* Ce₂Mo₃O₁₂ (#15): the free ion's multiplets effective magnetic moment of the free f ion at 300 K 2.6 μ_B
* Pr2Ru3Ge5 (P4/mnc): the free ion's multiplets effective magnetic moment of the free f ion at 300 K 3.6 μ_B
* CeYSb2 (R-3m): the free ion's multiplets effective magnetic moment of the free f ion at 300 K 2.6 μ_B